First-principles data

* tetragonal CuAl2VN4 (space group I-42m): r²SCAN+rVV10 density ρ 4.39 g/cm³, cohesive energy per atom 5.53 eV per atom
* orthorhombic CaCdHf2O6 (space group Pmc2_1): DFT (r2SCAN) density ρ 8.01 g/cm³, energy above the convex hull of competing phases 5 meV/atom, cohesive energy per atom 6.51 eV per atom
* monoclinic Ba2AuI3 (space group P2_1/m): r²SCAN+rVV10 density ρ 6.12 g/cm³, energy above the convex hull of competing phases 59 meV/atom, cohesive energy per atom 3.81 eV per atom
* monoclinic CuAl3O6 (space group Cm): DFT (r2SCAN) density ρ 4.15 g/cm³, energy above the convex hull of competing phases 71 meV/atom, cohesive energy per atom 5.74 eV per atom
* Ba8BiV15O40(SeO3)8 (space group Pm): DFT (r2SCAN) density ρ 4.49 g/cm³, energy above the convex hull of competing phases 28 meV/atom, cohesive energy per atom 5.28 eV per atom
* B2 ScCo: DFT (r2SCAN) density ρ 5.58 g/cm³, energy above the convex hull of competing phases -78 meV/atom, cohesive energy per atom 4.67 eV per atom, N(EF) 0.29 per eV per atom
* CdAlO2 (space group R-3m): r²SCAN+U density ρ 6.05 g/cm³, energy above the convex hull of competing phases 208 meV/atom, N(EF) 0.44 per eV per atom
* monoclinic Zn30PtTe24S5 (space group C2): HSEsol density ρ 5.71 g/cm³, energy above the convex hull of competing phases 68 meV/atom
* monoclinic Y7Cu16Sc8AsTe32 (space group Cm): HSEsol density ρ 6.05 g/cm³, energy above the convex hull of competing phases 35 meV/atom
* hexagonal HgTa4S8 (space group P6_3/mmc): DFT (r2SCAN) density ρ 7.36 g/cm³, energy above the convex hull of competing phases 37 meV/atom, cohesive energy per atom 5.38 eV per atom, N(EF) 0.19 per eV per atom
* rhombohedral SiB6 (space group R-3m): DFT (r2SCAN) density ρ 2.16 g/cm³, energy above the convex hull of competing phases 103 meV/atom, cohesive energy per atom 5.90 eV per atom; vs experiment: SiB6 (Pnnm): density = 2.43 g/cm³ (ceramic, sintered)
* monoclinic BeS (space group P2_1): DFT (r2SCAN) density ρ 2.23 g/cm³, cohesive energy per atom 4.51 eV per atom; vs experiment: BeS (F-43m): cohesive energy = 200 kcal/mol (four-coordinate structure); BeS (ZnS type, F-43m): density = 2.36 g/cm³